Simulation summary

Q: What does HSE06 give for a Nb substitutional on Al (Nb(Al)) in α-Al2O3 (charge +1, spin 1/2, about C1 symmetry, nucleus: O with 3 Al at 1.84 to 2.01 Å and 1 Nb at 1.99 Å, 1.99 Å from the atom with the most spin)?
A: The smallest-magnitude principal value of the ¹⁷O hyperfine tensor is 5.88 MHz, the ¹⁷O HFC principal value A_ii (second largest in magnitude) is 7.15 MHz, the ¹⁷O principal hyperfine coupling constant (largest in magnitude) is -15.8 MHz and the A_iso^core(¹⁷O) is 3.79 MHz.

Task: estimate the ωB97M-V//r2SCAN+rVV10 result for the reaction Mg(PF3)* + PF3(g) → Mg(PF3)2* at a top Mg atom (originally bonded to 5 Cl) on MgCl2(10-14) (A = 1.56 nm² per surface cell) (remark: not checked against measurements; a state may be metastable).
Answer: reaction energy of the ligand's uptake 0.64 eV

Task: estimate the r²SCAN result for an In atom (neighbours O at 2.12, 2.12, 2.15, 2.15, 2.20 and 2.30 Å; nearest metal Zn at 3.02 Å; 2.78 Å from the defect) at interstitial H (charge +1; as a hydroxyl; nearest metals In at 2.5 Å, Zn at 2.6 Å, In at 2.6 Å, Zn at 2.7 Å and Zn at 2.8 Å) in In-Ga-Zn oxide (amorphous, 2:1:3 metal atomic ratio) (remark: such values missed their lab check, which had only other elements; a learned potential made the glass).
Answer: ¹¹⁵In nuclear quadrupole coupling constant (C_Q) -105 MHz and EFG tensor asymmetry 0.71

Q: What does r2SCAN on HSE06 geometries give for a Zn substitutional on Y (Zn(Y)) in cubic Y2O3 [Ia-3, no. 206] (charge 0, spin 1/2, on the Y site with 6 O at a mean 2.28 Å, about C1 symmetry, nucleus: O with 1 Zn at 2.21 Å and 3 Y at 2.26 to 2.35 Å, 3.08 Å from the atom with the most spin, mean of 2 alike) (remark: a lower, rearranged state exists; in a test radical the isotropic part was over 25% off the all-electron value)?
A: The ¹⁷O isotropic hyperfine coupling constant is -5.03 MHz and the anisotropic part b of the ¹⁷O hyperfine interaction (A∥ = a_iso + 2b) is -6.60 MHz.

Task: estimate the r²SCAN result for Be replacing Ga at the As-core Frank partial of vacancy type in GaAs (gallium arsenide) [F-43m, no. 216] (b = 1/3⟨111⟩, line direction ⟨110⟩, stacking fault on (111), lowest-energy core structure found, one defect per 16.0 Å of dislocation line).
Answer: d_NN(Be) at the dislocation core, q = -1 2.23 angstrom, Löwdin charge on Be at the dislocation core in charge state -1 1.37 e, distance of the lowest-energy site from the dislocation core centre, charge state -1 5.2 angstrom and excess Voronoi volume, in the undecorated dislocation core, of the lowest-energy site for defect charge -1 -2.4 %

Task: estimate the ωB97M-V/C-PCM//B3LYP-D4 result for the Si-Si bond scission of the silicon model cluster SiF3-SiF3 by F⁻ in water (3 additional explicit water molecules, 1 M etchant, associative mechanism) (remark: this method missed its lab check).
Answer: relative Gibbs energy of intermediate 4 with respect to the separated reactants, with the bond broken and a new group attached to the center, at 25 °C -41.1 kJ mol⁻¹ and product-complex free energy at 25 °C, referenced to the free reactants -177.6 kJ mol⁻¹

Task: estimate the RPBE//rev-vdW-DF2 result for the reaction Ru(Me-amd)2* → Ru(CH3NC(CH3)NCH2)(Me-amd)* + H* on Ru(10-15) (Me-amd: N,N'-dimethylacetamidinate) (remark: the barrier may be far too high, as the path may not begin at the reactant's lowest pose).
Answer: forward barrier E_a,fwd, referenced to the adsorbed reactant 0.93 eV

Task: estimate the result of a mean-field microkinetic model on rev-vdW-DF2 (worse than guessing on published processes) for thermal ALD of CuAl2 on Al/Cu-terminated θ-CuAl2(101) from Cu(P(CH3)3)Cp, then AlCl3, then H2 (doses: 10 Pa for 2 s then 100 Pa for 10 s then 100 Pa for 10 s, with 5 s purges) (remark: this model missed its lab check; the precursor already loosens a ligand as it lands; the model has no sink for the precursor's carbon, so any that stays limits growth; saturation is unsure, as dense layers rebuild the surface; self-limited growth, off the film's composition).
Answer: net Al loading per cycle at T = 300 °C 0.00 atoms/nm², net Cu loading per cycle at T = 300 °C 13 atoms/nm², net Al loading per cycle at T = 400 °C 0.00 atoms/nm² and net Cu loading per cycle at T = 400 °C 13 atoms/nm²

Q: What does r²SCAN give for the Al-decorated O vacancy (2 adjacent Hf replaced with 2 Al) in the vicinity of the a-HfO2-on-a-InGaZnO4 interface (5.7 Å from interface 1 on the amorphous HfO2 side) (remark: one site in one model; shallow levels aren't counted; the defect moves or rebonds away from this site; includes a wider rearrangement of the stack)?
A: The stable charge state q at E_F = E_V (amorphous InGaZnO4) is 2 e and the equilibrium defect charge in the n-type limit, E_F = E_C of amorphous InGaZnO4 is 0.00 e.

Task: estimate the transition-state theory with Eckart tunneling on PW6B95-D3(BJ)//ωB97X-D3(BJ) result for the gas-phase abstraction Mo((CH3)3CN)2(N(CH3)2)2 + CH3 → Mo(CH3C(CH2)(CH3)N)((CH3)3CN)(N(CH3)2)2 + CH4 (remark: not checked against measurements).
Answer: log10(k_∞/cm³ molecule⁻¹ s⁻¹) at 100 °C -18.3, log10(k_∞/cm³ molecule⁻¹ s⁻¹) at 200 °C -17.5, log10(k_∞/cm³ molecule⁻¹ s⁻¹) at 300 °C -16.8 and log10(k_∞/cm³ molecule⁻¹ s⁻¹) at 400 °C -16.3

Q: What does r²SCAN give for a Zn atom (bonded to 4 O; 3.52 Å from the defect) at interstitial H (charge +1; as a hydroxyl; nearest metals Ga at 2.4 Å, Zn at 2.4 Å, Ga at 3.0 Å, Zn at 3.1 Å and Zn at 3.5 Å) in amorphous ternary oxide containing gallium and zinc in a mole ratio of 1 to 1 (remark: such values missed their lab check; a learned potential made the glass)?
A: The ⁶⁷Zn quadrupolar coupling constant C_Q is -26.8 MHz and the EFG tensor asymmetry is 0.86.

Task: estimate the HISS result for a defect pair of interstitial Cu and substitutional Ge (Cu(i)–Ge(Si)) in Si (net magnetization 0 μB (q = +1), 1 μB (q = 0)) (remark: depends on the cell's size; such values missed their lab check).
Answer: free-to-bound emission linewidth at 0 K (electron capture in charge state +1) 0.04 eV and PL FWHM (0 K, hole capture, initial charge 0) 0.04 eV